DFT results

Task: estimate the r²SCAN result for an O atom (bonded to 1 In, 1 Ga and 1 Zn at 1.82 to 2.11 Å) in amorphous InGaZnO4 of low density (5.24 g/cm³) (defect-free, quenched sample 6) (remark: such values missed their lab check; a learned potential made the glass).
Answer: quadrupole coupling C_Q of ¹⁷O 3.24 MHz and field-gradient asymmetry η 0.62

Q: What does r2SCAN with semicore states give for an O atom (bonded to 1 Ga and 2 Zn at 1.81 to 1.90 Å) in amorphous phase of In-Ga-Zn-O with 3:1:2 cation stoichiometry (melt-quench model no. 7, without defects) (remark: such values missed their lab check; a learned potential made the glass)?
A: The quadrupole coupling C_Q of ¹⁷O is 5.26 MHz.

Q: What does r²SCAN give for an O atom (bonded to 2 In and 1 Ga at 1.86 to 2.15 Å) in amorphous phase of In-Ga-Zn-O with 2:1:1 cation stoichiometry (melt-quench model no. 4, without defects) (remark: such values missed their lab check; a learned potential made the glass)?
A: The quadrupole coupling C_Q of ¹⁷O is 5.15 MHz and the field-gradient asymmetry η is 0.51.

Q: What does r2SCAN with semicore states give for an O atom (bonded to 2 In and 2 Zn at 2.02 to 2.30 Å) in amorphous In-Zn mixed oxide with a molar In-to-Zn ratio of 1:3 (melt-quench model no. 4, without defects) (remark: such values missed their lab check; a learned potential made the glass)?
A: The quadrupole coupling C_Q of ¹⁷O is 2.12 MHz.

Task: estimate the r²SCAN result for an O atom (bonded to 3 In and 1 Zn; 2.98 Å from the defect) at interstitial H (charge +1; as a hydroxyl; nearest metals Zn at 2.4 Å, Zn at 2.5 Å, In at 2.8 Å, Ga at 3.0 Å and In at 3.1 Å) in amorphous phase of In-Ga-Zn-O with 2:1:2 cation stoichiometry (remark: such values missed their lab check; a learned potential made the glass).
Answer: quadrupole coupling C_Q of ¹⁷O -3.31 MHz and field-gradient asymmetry η 0.78

Q: What does r2SCAN with semicore states give for an O atom (bonded to 3 In at 2.13 to 2.24 Å) in amorphous In-Ga mixed oxide with a molar In-to-Ga ratio of 3:1 (melt-quench model no. 2, without defects) (remark: such values missed their lab check; a learned potential made the glass)?
A: The quadrupole coupling C_Q of ¹⁷O is 3.65 MHz.

Q: What does LAK on r2SCAN geometries give for an O atom (bonded to 1 Ga and 2 Zn; 2.96 Å from the defect) at interstitial H (charge -1; as a hydroxyl; nearest metals Ga at 2.5 Å, Ga at 2.6 Å, Ga at 2.6 Å, In at 2.7 Å and Ga at 3.4 Å) in amorphous phase of In-Ga-Zn-O with 1:2:1 cation stoichiometry (remark: such values missed their lab check; a learned potential made the glass; metals trap two of the electrons, and in HSE06 such forms are almost never as stable as charge +1; includes a lasting rearrangement of the glass)?
A: The quadrupole coupling C_Q of ¹⁷O is 4.67 MHz.

Task: estimate the LAK on r2SCAN geometries result for an O atom (bonded to 2 In and 1 Ga at 1.90 to 2.16 Å) in amorphous phase of In-Ga-Zn-O with 5:1:6 cation stoichiometry (melt-quench model no. 4, without defects) (remark: such values missed their lab check; a learned potential made the glass).
Answer: quadrupole coupling C_Q of ¹⁷O 3.64 MHz